{"compound": "amorphous InGaZnO4", "system": "O atom (neighbours Ga at 1.96 Å (which has 4 O), In at 2.12 Å (5 O), Zn at 2.16 Å (4 O), In at 2.23 Å (5 O); 2.07 Å from the defect) at an O vacancy holding one H (charge -1; as H on metal; the missing O was bonded to 1 In, 2 Ga and 1 Zn; nearest metals Ga at 1.8 Å, Ga at 2.1 Å, In at 2.3 Å, Zn at 2.4 Å and In at 3.7 Å)", "method": "LAK on r²SCAN geometries", "remark": "such values missed their lab check; a learned potential made the glass; metals trap two of the electrons, and in HSE06 such forms are almost never as stable as charge +1", "¹⁷O quadrupolar coupling constant C_Q [MHz]": -2.45, "quadrupole asymmetry parameter η": 0.56}